DFT results

Compound & System & Theory & Remark & Electron barrier (interface that the polarization points away from) [eV] & Electron barrier (interface that the polarization points toward) [eV] & Hole barrier (interface that the polarization points away from) [eV] & Hole barrier (interface that the polarization points toward) [eV] \\
\hline
a shorted capacitor of wurtzite AlN (0001) between Pt(111) electrodes & 8 cation planes thick, fcc Pt strained to fit the film, abrupt single-domain model, with 1 N added for each outermost cation at its top interface, polarized away from the top interface & TASK on r2SCAN+rVV10 geometries & the same calculation in HSE06 missed its lab check; an electrode reconstructed & 4.99 & 4.46 & 1.01 & 1.54 \\